First-principles data

We ran HSE06@PBE on NaSrP (P-62m) (on the lattice of NaBaP) and found that its computed band-gap energy is 1.72 eV.
When Mg2Hg2Se3Te (P3m1) (+1% biaxial strain in the (0001) plane) is calculated with HSE06, the computed band-gap energy is 0.82 eV.